{"formula": "tetragonal Pd3 Ti1 Zn2", "sg": "P4/mmm, no. 123", "xc": "GAM", "magnetization M [μ_B/atom]": 0.07}
{"formula": "monoclinic Cu1 Ga1 S1 Se1", "sg": "Cc, no. 9", "xc": "r2SCAN meta-GGA", "volume [Å3/atom]": 20.1}
{"formula": "orthorhombic Ca1 Ga1 Lu1 Si1", "sg": "Amm2, no. 38", "xc": "SCAN", "remark": "doubtful: it includes the strain energy of another functional's geometry", "E_form [eV/atom]": -0.58}
{"formula": "monoclinic Mg1 O6 Sr5", "sg": "C2/m, no. 12", "xc": "r2SCAN meta-GGA", "average distance from the Mg site to its 6 nearest neighbors [Å]": 2.361}
{"formula": "tetragonal Mo2 Rh3 Ru1 Si2", "sg": "I4mm, no. 107", "case": "uniaxial [110] strain of -2.4%", "xc": "LDA (VWN)", "mean density of states in a window of roughly ±0.2 eV centred on EF [states/eV per atom]": 0.445}
{"formula": "orthorhombic Mo2 V1", "sg": "Cmcm, no. 63", "xc": "SevenNet-0 (machine-learned potential)", "remark": "doubtful: it relaxed to a cell whose proportions differ from the given one's by over 8%", "volume [Å3/atom]": 15.1}
{"formula": "Al4PAs2Sb", "sg": "P-4m2", "xc": "GFN1-xTB (tight binding)", "lowest ω_opt(Γ) (< 0 if imaginary) [cm-1]": -35.75}
{"formula": "tetragonal Nb1 Pt1 Ru2", "sg": "P4/mmm, no. 123", "xc": "LAK", "mean density of states in a window of roughly ±0.2 eV centred on EF [states/eV per atom]": 0.716, "mean carrier speed at the Fermi energy [10⁵ m/s]": 4.775}